Computed values

1. interstitial H in amorphous In-W-Zn oxide (In:W:Zn = 3:1:2), 155-atom sample no. 2, Fermi level at the conduction band minimum, against ½H2: hybrid DFT (HSE06) (remark: a learned potential made the glass; not checked against measurements) lowest defect formation energy over all sites, charge state +1 -0.52 eV, minimum formation energy across sites in the -1 charge state, excluding non-hydride configurations at -1 0.03 eV